Computed values

1. cubic ruthenium ditelluride (001) surface, 12.8 Å thick: r²SCAN surface energy γ 0.89 J/m2
2. tetragonal Si<sub>2</sub>Zr<sub>3</sub> (100) surface (P4/mbm), 7.1 Å thick: r²SCAN (remark: doubtful: it includes the strain energy of another functional's geometry) surface energy γ 2.33 J/m2